DFT results

We ran DFT-PBE on the neutral nitrogen vacancy (V_N) in WTaN2 (tungsten tantalum nitride) (P-6m2) (36-site supercell) and found that its density of states within about 0.4 eV of the Fermi level is 0.313 states/eV per atom.